Calculated properties

Crystal & Symmetry & Case & Functional & Remark & Valence band maximum below the vacuum level [eV] \\
\hline
wolframite-type NbScO$_{4}$ (010) surface & - & thickness t = 11.3 Å & mBEEF & - & 7.49 \\
Al$_{3}$GaP$_{2}$Sb$_{2}$ (010) surface & Cm, No. 8 & thickness t = 10.3 Å & AM05 & - & 4.95 \\
In$_{4}$RbI$_{5}$ & - & (100)-oriented film, t$_{film}$ ≈ 11 Å, surface ∥ parent {310}_cubic & DFT-r2SCAN & - & 4.81 \\
Ag$_{2}$ClBr (010) surface & Fmm2, No. 42 & thickness t = 17.7 Å & DFT-r2SCAN & - & 6.40 \\
AgSbS (100) surface & Pnma, No. 62 & thickness t = 12.3 Å & r²SCAN+D3(BJ)-ATM & - & 4.82 \\
ThPo$_{2}$Br$_{2}$ (001) surface & C2/m, No. 12 & thickness t = 6.7 Å & HSEsol & doubtful: this k-mesh is coarse for a metal & 5.58 \\
Bi$_{2}$CdCa$_{2}$ (100) surface & Cmc2$_{1}$, No. 36 & thickness t = 4.7 Å & vdW-DF2 & - & 4.72 \\
UO$_{2}$Br & Cmcm, No. 63 & 2D sheet, 2-layer stack & LDA+U+SOC & doubtful & 7.45 \\
BiBaS$_{2}$F (100) surface & P4/nmm, No. 129 & thickness t = 10.5 Å & vdW-DF3-opt1 & - & 4.68 \\
In$_{4}$S$_{2}$Se$_{3}$Te & - & 2D sheet & PBEsol+D3 & doubtful & 5.65 \\
BSe & - & Si substituting for B in a sheet, 1 in 32 & DFT-HSE06 & doubtful & 3.15 \\
YAgSe2 & P-421m & (100) surface, 16.6 Å film & DFT (LDA) & - & 6.02 \\
AlZnAsS (11-20) surface & R3m, No. 160 & thickness t = 3.9 Å & HISS & - & 6.64 \\
Cd$_{4}$S$_{3}$Te (010) surface & Cm, No. 8 & thickness t = 4.2 Å & DFT-PBEsol & - & 5.94 \\
Cs$_{2}$SeF$_{4}$Cl$_{2}$ (101) surface & I4/m, No. 87 & thickness t = 5.8 Å & DFT-HSE06 & - & 6.75 \\
KZrSe2F & P21/m & (010) surface, 5.7 Å film & DFT-HSE06 & - & 5.26 \\
MnCa$_{2}$Br$_{6}$ & C2/m, No. 12 & 2D sheet, 2-layer stack & SCAN & - & 6.85 \\
Sn3Ge3S4Se8 & - & sheet & WC & - & 5.82 \\
CdFrP (100) surface & P4/nmm, No. 129 & thickness t = 9.0 Å & BEEF-vdW & - & 3.21 \\
NiK$_{2}$O$_{2}$ (110) surface & I4/mmm, No. 139 & thickness t = 11.1 Å & LDA+U & - & 4.21 \\
InPO$_{4}$ (100) surface & I-4, No. 82 & thickness t = 7.8 Å & DFT-HSE06 & - & 9.52 \\
Fr$_{2}$AsOF$_{5}$ (100) surface & I4mm, No. 107 & thickness t = 6.4 Å & TASK & - & 5.78 \\
IrTaO$_{4}$ (100) surface & C2/m, No. 12 & thickness t = 17.8 Å & sX-LDA & - & 7.97 \\
Tl$_{5}$LaTe$_{4}$ (010) surface & C2/m, No. 12 & thickness t = 6.9 Å & DFT-HSE06 & - & 4.52 \\